Task: estimate the r2SCAN result for Rb$_{3}$BiO$_{4}$ (rubidium bismuth oxide) (#161).
Answer: K$_{0}$ 20 GPa

Task: estimate the phonons at Γ and the response to a field (r2SCAN) result for Li2CdO2 (P-3m1).
Answer: low-frequency dielectric constant used as input to AMSET 11.8 and effective polar phonon frequency in energy units 65 meV

Task: estimate the r2SCAN result for Na2SrAl4Si4O16 (Iba2).
Answer: formation energy per atom -3.12 eV/atom

Q: What does r2SCAN give for a (111) slab of SrPd$_{2}$Au$_{4}$ intermetallic (#139)?
A: The E$_{vac}$ − E$_{F}$ is 4.10 eV.

Task: estimate the r2SCAN+rVV10 result for Hg1 In4 Se1 Te2 (#10).
Answer: K$_{0}$ 46 GPa

Task: estimate the r2SCAN result for a (211) slab of As1 Cd1 P1 Sn1 (#24).
Answer: surface formation energy 0.65 J/m²

Q: What does r2SCAN+rVV10 give for a (112) slab of BaZn$_{3}$Al$_{2}$ intermetallic (#63)?
A: The surface formation energy is 0.86 J/m².

Q: What does r2SCAN give for YAP (yttrium orthoaluminate)?
A: The r2SCAN phonon thermal conductivity in the a direction at 300 K from Boltzmann transport theory is 9.79 W/(m·K), the r2SCAN lattice thermal conductivity κ$_{L}$ in the b direction at 300 K from the phonon Boltzmann equation is 12.25 W/(m·K), the lattice thermal conductivity κ$_{L}$ in the c direction at 300 K from the phonon BTE with the r2SCAN functional is 11.89 W/(m·K), the Λ$_{50}$ at 300 K (phonon BTE, r2SCAN) is 79.8 nm, the isotopically pure average lattice thermal conductivity at 300 K (r2SCAN, BTE) is 11.33 W/(m·K) and the four-phonon contribution to the total scattering rate of heat-carrying phonons at 300 K (BTE, r2SCAN) is 3.2 %.
Experiment gives YAlO3 (Pnma) a thermal conductivity of 11 W/(m K) (orthorhombic) and a thermal conductivity of 11 W/(m K) (orthorhombic, single crystal, 300 K, undoped).

Q: What does Boltzmann equation in r2SCAN+rVV10 give for AgCd2InS4 (Cm)?
A: The wave-like tunneling fraction of the lattice thermal conductivity at 300 K from the Boltzmann transport equation with r2SCAN is 9.47 %, the ratio of largest to smallest principal lattice thermal conductivity at 300 K from the phonon Boltzmann equation at the r²SCAN level is 1.59, the r2SCAN BTE phonon thermal conductivity κ$_{ph}$ in the direction of poorest heat conduction at 300 K is 0.95 W/(m·K), the r2SCAN Boltzmann-equation mean phonon linewidth relative to frequency at 300 K is 3.31 % and the isotropic average of the lattice thermal conductivity tensor at 300 K (Boltzmann transport, r2SCAN meta-GGA) is 1.14 W/(m·K).

Q: What does r2SCAN give for Dy2NiAs2 (P63/mmc) (remark: 4f moments left out)?
A: The magnetization M is 0.00 μB per atom.

Task: estimate the r2SCAN, Reuss's bound at 300 K result for Zr$_{5}$Al$_{3}$ intermetallic (#140).
Answer: bulk modulus (Reuss bound) at 300 K calculated with r²SCAN 103.8 GPa

Task: estimate the r2SCAN+rVV10 result for a (10-14) slab of CsBaBr$_{3}$ (cesium barium bromide) (#161).
Answer: surface formation energy 0.26 J/m²